First-principles data

Crystal & Space group & Case & Theory & Remark & d$_{min}$(Cd–O), q = +2 [Å] & off-center displacement of Cd (charge state +2) [Å] & d$_{min}$(Cd–O), q = +1 [Å] & off-center displacement of Cd (charge state +1) [Å] & d$_{min}$(Cd–O), q = 0 [Å] & off-center displacement of Cd (charge state 0) [Å] \\
\hline
ordered Hf$_{0.5}$Zr$_{0.5}$O$_2$ & P$\bar{1}$, #2 & Cd on the Hf site, alloy with ordered site occupancies & hybrid DFT (HSE06) & this charge state isn't settled & 2.13 & 0.24 & 2.21 & 0.30 & 2.14 & 0.13 \\